[optB88-vdW] beryllium aluminum gallium oxide Be2Al3GaO8 (space group Pm), Ge at the Al position (site 2 of 3), 1 out of 9 (remark: doubtful: it includes the strain energy of another functional's geometry): ΔE_sub = 6.1 eV